Simulation summary

formula & space group & system & method & remark & result \\
\hline
zinc-blende AlAs & F-43m & vacancy of Al next to a vacancy of As, charge 0, atom: As with 4 Al at 2.41 to 2.51 Å, 4.0 Å from the defect & r2SCAN ΔSCF & such values missed their lab check; one k-point can split like atoms by about 0.3 eV & E_B(As 3d) − E_B(As 3d, perfect crystal) 0.42 eV; As 3d initial-state CLS vs. defect-free bulk 0.44 eV; final-state contribution to the As 3d core-level shift relative to the perfect crystal -0.02 eV \\
alpha-quartz SiO2 & P3221 & B on Si's site next to Mg on Si's site, charge -1 & r²SCAN & - & Q_O (Bader, single atom at r = 4.0 Å from the defect centre) -1.61 e; Q_Si (Bader, single atom at r = 4.1 Å from the defect centre) 3.21 e; Q_Si (Bader, single atom at r = 4.3 Å from the defect centre) 3.23 e; Q_Si (Bader, single atom at r = 4.4 Å from the defect centre) 3.21 e; Q_O (Bader, single atom at r = 4.5 Å from the defect centre) -1.62 e; Q_O (Bader, single atom at r = 5.0 Å from the defect centre) -1.62 e \\
near-interface V_N in a pseudomorphic Al0.25Ga0.75N/GaN(0001) heterostructure & - & 1.6 Å into the GaN from interface 1, the Ga face, (0001), of GaN against Al0.25Ga0.75N, total charge +1, reaction: the N vacancy + H2 → 2 H on its cations & r2SCAN + transition-state theory with a kT/h prefactor & one path at one site in one model; not checked against measurements & log10(k_rev/s⁻¹) with zero-point energy correction at 125 °C -11.7; log10(k_rev/s⁻¹) with zero-point energy correction at 400 °C -1.4 \\
a free-standing (101) film of 6 cation layers cut from tetragonal (P42/nmc) ZrO2 & - & indexed on a 3.6 × 3.6 × 5.2 Å cell, bare, doped with 1 Nb for Zr and 1 N for O per 45 Å² cell, dopants in the second cation layer & r2SCAN+rVV10 & this method missed its lab check & segregation energy from the film center, negative if favorable -0.114 eV per Nb \\
amorphous In-Ga-Zn oxide (In:Ga:Zn = 2:2:1) & - & metal with a share of the trapped electrons at interstitial H (charge -1; with two electrons trapped on metals) & HSE06 on r2SCAN geometries & such values missed their lab check, which had only other elements; a learned potential made the glass; some sites may ionize in a larger cell; some sites aren't minima in HSE06; some sites include a lasting rearrangement of the glass; most sites are probably less stable than at charge +1 & site-averaged magnitude of C_Q for ¹¹⁵In (40 sites with In in that position) 282 MHz; lowest absolute value of C_Q(¹¹⁵In) across 40 sites occupied by indium 112 MHz; unsigned quadrupolar coupling C_Q of the ¹¹⁵In nucleus, greatest value among 40 sites where the species is In 496 MHz; 1σ dispersion in the magnitude of C_Q (e²qQ/h) for ¹¹⁵In over 40 indium sites 89 MHz; mean abs(C_Q) of ¹¹⁵In bonded to 4 O (19 sites) 286 MHz \\
dissociation of adsorbed CH2CHCH2 into adsorbed CH2CHCH and H on Ni/Si-terminated NiSi(010) (b < a < c setting) & - & - & rev-vdW-DF2 & not checked against measurements & reaction energy E_rxn, non-interacting separate adsorbates 0.11 eV \\
an O vacancy near the interface of amorphous La2O3 on amorphous SiO2 & - & 4.4 Å into the amorphous SiO2 from interface 1, at a site bonded to 2 Si, Fermi level at the VBM of amorphous La2O3, against O2 molecules & r²SCAN & one site in one model; not checked against measurements & ΔH_f (q = 0) 5.65 eV \\
second TS of Si-N bond scission by HF in aqueous solution (Si(NH2)3-NH2 cluster model of silicon nitride) & - & 2 further explicit waters, etchant at 1 mol/L, associative path; at this point: Si-N breaks & B3LYP-D4/C-PCM & - & interatomic distance r(Si-N) for the bond to the departing group 2.771 Å; magnitude of the imaginary vibrational frequency 83 cm⁻¹ \\
ZrCp(NMe2)3 adsorbed on fluorinated rutile SnO2(110), with 4.7 terminal F and 4.7 bridging F per nm² & - & coverage 0.78 per nm², intact & r2SCAN+rVV10 & not checked against measurements; the gap nearly closes, so it's sensitive to the cell and method; a lower structure may have been missed; depends on the slab's thickness; at best metastable, as a reacted form is lower in r2SCAN+rVV10 & E_ads (negative for stable adsorption) -2.02 eV \\
am-In2O3 & - & In atom (bonded to 6 O at 2.14 to 2.29 Å), defect-free, quenched sample 7 & r2SCAN with semicore states & such values missed their lab check, which had only other elements; a learned potential made the glass & C_Q (e²qQ/h) of ¹¹⁵In 206 MHz \\
an adlayer of SiCl on Rh(100) & - & 1.16 nm² cell & optB88-vdW//rev-vdW-DF2 & at best metastable in rev-vdW-DF2; a forced packing, past saturation & ΔE_f per adsorbate at θ = 11.2 nm⁻² (ref. SiH4(g), HCl(g), H2(g)) -2.62 eV \\
amorphous InGaZnO_x (In/Ga/Zn molar ratio 1/1/4) & - & Zn atom (bonded to 4 O; to 5 O without the defect; 2.57 Å from the defect) at an O vacancy holding two H (charge 0; as two H on metals; the missing O was bonded to 1 In, 1 Ga and 2 Zn; nearest metals Ga at 1.8 Å, Zn at 2.1 Å, In at 2.4 Å, Zn at 2.6 Å and Ga at 3.3 Å) & LAK on r2SCAN geometries & such values missed their lab check; a learned potential made the glass & C_Q(⁶⁷Zn) 20.9 MHz \\
monoclinic HfO2 & P21/c & magnesium–hydrogen complex (Mg_Hf–H_i), net spin 1 μB at charge -2 and 0 μB at charge -3, in a metastable form at charge -2 & HSE06 & one charge is never the lowest (negative U); the pair isn't bound at some charges; one vibration describes it poorly; the host also self-traps holes; such barriers missed their lab check, and real ones can be far lower & classical hole trapping barrier from configuration-coordinate potential energy curves, defect charge -3 before capture 1.02 eV \\
Au adatom on free-standing monolayer WSi2N4 & - & - & HSE06 & such sites, shapes and spins missed their lab check & total spin moment, charge state +1 0.0 μB; d_NN(Au–N), q = +1 2.09 Å; height of the Au atom above the outermost atomic plane (q = +1) 2.14 Å; Au Bader charge, charge state +1 0.48 e; total spin moment, charge state 0 1 μB; d_NN(Au–N), q = 0 2.60 Å \\
amorphous InGaZnO_x (In/Ga/Zn molar ratio 3/1/1) & - & O atom (bonded to 2 In and 2 Zn; 3.17 Å from the defect) at interstitial H (charge +1; as a hydroxyl; nearest metals In at 2.4 Å, Zn at 2.5 Å, Zn at 2.6 Å, In at 2.6 Å and In at 2.6 Å) & r²SCAN & such values missed their lab check; a learned potential made the glass & ¹⁷O quadrupolar coupling constant C_Q 3.14 MHz; asymmetry η_Q of the quadrupole coupling tensor 0.06 \\
amorphous In-Ga oxide (In:Ga = 1:2) & - & In atom (with a share of the trapped electrons; neighbours O at 2.13, 2.14, 2.22 and 2.25 Å; H at 2.33 Å; nearest metal Ga at 2.62 Å; 1.63 Å from the defect) at an O vacancy holding one H (charge -1; as H on metal; the missing O was bonded to 2 In and 1 Ga; nearest metals In at 1.6 Å, Ga at 1.8 Å, In at 2.5 Å, Ga at 3.1 Å and Ga at 3.3 Å) & r2SCAN ΔSCF & not checked against measurements; a learned potential made the glass; metals trap two of the electrons, and in HSE06 such forms are almost never as stable as charge +1; without the cell's charged background, about 0.2 eV higher per unit of positive charge & In 3d chemical shift in binding energy, referenced to the average of all In sites in the defect-free film -0.52 eV \\
gaseous AlCl2(hmds) & - & name: (bis(trimethylsilyl)amido)dichloroaluminium & ωB97M-V//ωB97X-D3(BJ) & - & vertical ionization energy 9.10 eV \\
tetragonal NbAs & I41md & unsupported 1.13-nm-thick nanosheet with (112) faces, made, 10 atomic layers, unlike faces with the top one Nb-terminated, with 3.2 O atoms/nm² adsorbed in an ordered layer on the top face & PBEsol on rescaled r2SCAN geometries & functionals differ widely on its moments & density of states at the Fermi energy per conductor atom 0.493 states/(eV atom) \\
interstitial W in amorphous HfAl2O5 & - & charge +3, Fermi level at mid-gap, mean over cells' lowest sites & DD-PBE0 on r2SCAN geometries & not checked against measurements; a learned potential made the glass & E_sol vs. isolated W atom -5.72 eV \\
amorphous gallium-zinc oxide (2:1 Ga:Zn) & - & O atom (bonded to 2 Ga and 1 Zn; 2.59 Å from the defect) at interstitial H (charge -1; as H on metal; nearest metals Ga at 1.5 Å, Ga at 2.6 Å, Ga at 2.8 Å, Ga at 3.1 Å and Zn at 3.1 Å) & LAK on r2SCAN geometries & such values missed their lab check; a learned potential made the glass; usually not the lowest form at this charge; includes a lasting rearrangement of the glass & ¹⁷O quadrupolar coupling constant C_Q 5.40 MHz \\
surface-hydroxylated m-ZrO2(001) having 7.5 bridging hydroxyls (OH) per nm² and then taking up 7.5 HF/nm² & - & 1.07 nm² cell & r2SCAN+rVV10 & a rebuilt layer, which a real surface needn't reach; from a provisional projection & ICOHP_avg,before of retained O–Zr back bonds for surface O that ends up bonded to 1 added H -5.42 eV; ⟨ICOHP⟩ of intact O–Zr backbonds, after modification, surface O with 1 added H -3.33 eV \\
atomic O on Mo(321) pre-covered by ethylbenzene at 1.2 molecules/nm² & - & 1.67 nm² cell, PhEt: ethylbenzene & r2SCAN+rVV10//rev-vdW-DF2 & the same calculation in rev-vdW-DF2 missed its lab check on clean surfaces; the clean surface's cell may differ in width & change in adsorbate binding energy from the clean surface (positive = weakened, negative = strengthened) -0.06 eV \\
gas-phase ligand exchange between ReF6 and TiCl4 to form ReClF5 and TiCl3F & - & - & ωB97M-V//ωB97X-D3(BJ) & not checked against measurements; strong spin-orbit coupling is left out & transition-state enthalpy (298 K, doublet, step 1 of 2) relative to infinitely separated reactants 55.3 kJ/mol \\
free-standing (001) slab of monoclinic (P21/c) Hf0.5Zr0.5O2 with 6 cation layers & - & Hf and Zr in alternate planes, 2×1 cell, bare, doped with 1 Ce for Hf per 53 Å² cell, dopants in the outermost cation layer at the face with the lower vacuum level before doping & one-shot HSE06 on r2SCAN+rVV10 orbitals and geometries & not checked against measurements & solution energy per cerium atom from fluorite CeO2, releasing monoclinic HfO2 -0.383 eV per Ce \\
amorphous indium-zinc oxide (5:1 In:Zn) & - & In atom (bonded to 7 O; 3.62 Å from the defect) at interstitial H (charge +1; as a hydroxyl; nearest metals In at 2.7 Å, Zn at 2.7 Å, In at 2.8 Å, In at 2.9 Å and In at 3.2 Å) & LAK on r2SCAN geometries & such values missed their lab check, which had only other elements; a learned potential made the glass; includes a lasting rearrangement of the glass; the sign means little, as η is near 1 & C_Q (e²qQ/h) of ¹¹⁵In 160 MHz \\
cubic AlP & F-43m & in shear on (111) along [-1-12], other stresses relaxed & r²SCAN & past the first instability in r2SCAN; on a coarse k-mesh that may miss the band edges & E_g at σ_max(r2SCAN) 0.00 eV \\
zinc blende AlN with Ti on 2.08% of the cation sites and C on 2.08% of the anion sites & - & stress-free, one quasi-random Al47TiCN47 cell & LDA & not checked against measurements & energy difference from the wurtzite phase, E − E_wurtzite 46.7 meV per formula unit \\
Al2SbAs & P-4m2 & interstitial N, an ordered alloy & r2SCAN+rVV10 with HSE06 band edges & a lower state may be missing & most positive stable charge state 1 e \\
CH2 on the hfac-covered Ru(0001) surface (1.3 hfac nm⁻²) & - & 1.59 nm² cell, hfac: hexafluoroacetylacetonate & rev-vdW-DF2 & this method missed its lab check on clean surfaces & formation energy w.r.t. CH4(g) + H2(g) 0.35 eV \\
polar orthorhombic (Pca21) Hf0.5Zr0.5O2 with Sn on 6.25% of the cation sites & - & (111) film at 0% biaxial strain, one quasi-random Hf15Zr15Sn2O64 cell, uniform polarization reversal with the polar and spacer layers swapping roles & GGA-PBEsol & not checked against measurements & energy of the switched state relative to the initial state, with the dopant sites unchanged 0.1 meV per formula unit; spontaneous polarisation along c, taken as half the switched charge 52.7 μC cm⁻² \\
bilayer of GaSe-type GaInTe2 (Te-Ga-In-Te from the bottom) on GaSe-type GaInTe2 (Te-In-Ga-Te from the bottom) with its upper layer shifted 1/6 of the cell's long diagonal from AbbA AccA stacking & - & sites lettered from the bottom, anions in capitals, AbbA BaaB is at 1/3 & r2SCAN+rVV10 & not checked against measurements & ΔE relative to AbbA BaaB stacking 58.28 meV per unit cell; interlayer distance between facing atomic planes 3.978 Å \\
free-standing (111) slab of monoclinic (P21/c) HfO2 with 6 cation layers & - & bare, doped with 2 Al for Hf and 1 O vacancy per 49 Å² cell, dopants in the middle layers & r2SCAN on r2SCAN+rVV10 geometries & not checked against measurements & dissolution energy of α-Al₂O₃ in the host, with monoclinic HfO2 expelled 1.568 eV per Al; magnitude of the doping-induced change in the vacuum-level step 0.48 eV \\